Computed values

rev-vdW-DF2 with HSE06 band edges predicts that the arsenic interstitial in diamond-cubic Ge [Fd-3m] (Δμ_i = 0 for all elements, relative to the elemental phases) (remark: an unsure finite-size correction; a lower state may be missing; not checked against measurements) has a midgap formation energy of 3.39 eV and a thermodynamically stable charge state at E_F = E_VBM + E_g/2 of 1 e. rev-vdW-DF2 on r2SCAN+rVV10 geometries gives one Sb atom on free-standing graphene with a divacancy rebuilt as three pentagons and three heptagons (remark: not checked against measurements; assumes that the spin changes freely) a through-sheet diffusion barrier from where the atom lands of 5.94 eV. r2SCAN+rVV10//rev-vdW-DF2 gives the bond scission of adsorbed CH3C(N)NC(CH2)CH2O that gives CH3C(N)NC(CH2)CH2* and O* on copper (111) (remark: the same calculation in rev-vdW-DF2 missed its lab check) a reaction barrier measured from the adsorbed reactant of 0.99 eV. LAK on r2SCAN geometries gives an O atom (bonded to 4 Zn; 2.52 Å from the defect) at an O vacancy (charge +2; the missing O was bonded to 1 In, 1 Ga and 2 Zn; nearest metals Zn at 1.7 Å, In at 2.3 Å, Ga at 2.5 Å, Zn at 3.1 Å and Zn at 3.3 Å) in amorphous phase of In-Ga-Zn-O with 1:1:2 cation stoichiometry (remark: such values missed their lab check; a learned potential made the glass; includes a lasting rearrangement of the glass) a ¹⁷O quadrupole coupling constant (C_Q) of -1.44 MHz. ωB97M-V//ωB97X-D3(BJ) gives the EI fragmentation WF2(OH) + e⁻ → [OH]⁺ + WF2 + 2e⁻ (gas phase) (remark: not checked against measurements; a ground state's spin is unsure) a 0 K thermochemical threshold energy of 17.14 eV. RPBE//rev-vdW-DF2 predicts that the NO(a) → N(a) + O(a) dissociation step on the Ir(111) facet has a reaction barrier measured from the adsorbed reactant of 1.33 eV. HSE06 at r2SCAN's lattice gives the hydrogen–iron complex (H_i–Fe_Ga) in hexagonal GaN (defect charge +1, point group C3v) a length of the defect's H-N bond of 1.012 Å. PBEsol (partly with r2SCAN force constants) + T-matrix and Boltzmann transport gives gallium at the boron position in zincblende BP [F-43m] (with 1 × 10²⁰ cm⁻³ of charge-neutral defects) (remark: the same calculation in r2SCAN missed its lab check) a lattice thermal conductivity at 300 K with a boundary scattering length of 20 nm of 26.3 W/m·K, a lattice thermal conductivity at 300 K with a boundary scattering length of 100 nm of 57.7 W/m·K and a lattice thermal conductivity at 300 K with a boundary scattering length of 1000 nm of 96.2 W/m·K.